DFT results

Q: What does r²SCAN0 give for substitutional Nb on the Zn site in zinc metasilicate in #72 (12.5% Nb-doped)?
A: The calculated widest gap near the Fermi level is 3.963 eV and the calculated gap between filled and empty levels is 1.555 eV.

Q: What does OFR2 give for neutral O in an interstitial position in ordered Ga₀.₁₂₅Al₀.₈₇₅Sb in #8 (supercell of 32 atoms)?
A: The calculated widest gap near the Fermi level is 0.870 eV and the calculated gap between filled and empty levels is 0.000 eV.

Q: What does HSE06 hybrid DFT give for neutral K on the Na site (site 1 of 2) in ordered K₀.₂Na₀.₈I in #71 (supercell of 30 atoms)?
A: The calculated widest gap near the Fermi level is 4.621 eV and the calculated gap between filled and empty levels is 4.621 eV.

Task: estimate the HSE06 hybrid DFT result for In substituting for Cd in Ra2CdBi2 in C2/c (1 in 6).
Answer: calculated widest gap near the Fermi level 0.416 eV and calculated gap between filled and empty levels 0.000 eV